1. hexagonal BaAl2O4 (space group P63): the Bethe-Salpeter equation for an X-ray absorption spectrum (on r2SCAN's bands) (remark: at one of O's 6 sites) σ$_{abs}$ at the first O K-edge XAS peak (BSE) 1.12 Mb
2. orthorhombic FeAlTiO$_{5}$ (space group #36): r2SCAN+U modulus of elasticity 228 GPa
3. Ag2HgSiSe2S2 (space group C2): r2SCAN+rVV10 cell volume per atom 23.6 Å³/atom
4. orthorhombic CdAlBiTe (space group #31): hybrid DFT (HSE06) computed VBM–CBM gap 0.76 eV
5. NaSnP (space group P63mc): Boltzmann equation in r2SCAN+rVV10 fractional contribution of intermode tunnelling to κ$_{ph}$ at room temperature from the phonon Boltzmann equation in r2SCAN 1.84 %, κ$_{L}$ anisotropy (max/min) at room temperature from the r²SCAN phonon BTE 3.08, worst-direction phonon thermal conductivity k$_{ph}$ at room temperature (Boltzmann transport, r2SCAN) 1.67 W/m·K, mean ratio of phonon line width to phonon frequency at room temperature (DFT-BTE, r2SCAN) 2.88 %, Tr(κ$_{L}$)/3 at room temperature from DFT (r2SCAN) and the Boltzmann transport equation 4.00 W/m·K, orientationally averaged lattice contribution to the thermal conductivity for a crystallite size of 20 nm at room temperature (vdW-corrected r2SCAN) 1.77 W/m·K
6. Pb2IClF2 (space group P4/nmm): hybrid DFT (HSE06) computed VBM–CBM gap 3.01 eV
7. monoclinic YSb$_{3}$S$_{6}$ (space group #11): r2SCAN+rVV10 ρ 4.40 g cm⁻³, energy above the convex hull of competing phases 4 meV atom⁻¹, cohesive energy per atom 3.96 eV/atom
8. tetragonal Pt$_{5}$GaP (space group #123), (113) face: DFT (r2SCAN) surface energy σ 1.47 J m-2